{"compound": "Ca3VN3", "space_group": "Cmcm, #63", "system": "Ti_V, substitution level 1/4", "method": "DFT-HSE06", "computed maximum gap around the Fermi energy [eV]": 1.187, "computed energy separation between the highest filled and lowest empty states [eV]": 1.187, "net spin magnetization integrated over the cell [Bohr magnetons]": 1, "maximum spin magnetic moment on a single atom [Bohr magnetons]": 0.353}
{"compound": "LaRuFeP2", "space_group": "I-4m2, #119", "system": "Zr_La, substitution level 1/5", "method": "DFT-HSE06", "energy of substitution [eV]": 1.3}
{"compound": "CoPt4 (10-11)", "space_group": "R-3m, #166", "system": "9.4 Å thick film", "method": "DFT-r2SCAN", "remark": "doubtful", "E_vac − E_F [eV]": 5.4}
{"compound": "GaAl4N5 (001)", "space_group": "Immm, #71", "system": "21.7 Å thick film", "method": "DFT (LDA)", "computed direct gap E_g,dir [eV]": 1.271}
{"compound": "potassium hexafluoroplatinate(V)", "space_group": "R-3, #148", "method": "SevenNet-0 (machine-learned potential)", "VRH shear modulus G [GPa]": 6.29, "VRH Young's modulus [GPa]": 16.76, "elastic modulus C11 [GPa]": 28.37, "elastic modulus C12 [GPa]": 12.81, "elastic modulus C13 [GPa]": 10.33, "elastic modulus C33 [GPa]": 26.09}
{"compound": "FeCo3Si4", "space_group": "R3", "system": "As substituting for Si (next to 6 Co, 1 Fe and 6 Si), 1 in 16", "method": "PBEsol+DMFT", "largest long-lived d-shell local moment in the paramagnetic state [Bohr magnetons]": 0.377, "largest instantaneous d-electron local moment [Bohr magnetons]": 1.657}
{"compound": "iron digermanide", "system": "slab model of the (100) surface, approximately 9 Å thick, with Pb on the outermost Ge sites", "method": "DFT-r2SCAN", "DOS near E_F (about ±0.2 eV) [states/eV per atom]": 0.487, "spin polarization P close to the Fermi level [%]": -17.90, "maximum spin magnetic moment on a single atom [Bohr magnetons]": 2.397}
{"compound": "Rb2In2PoTe", "space_group": "P-1", "method": "BEEF-vdW", "computed E_g [eV]": 0.0}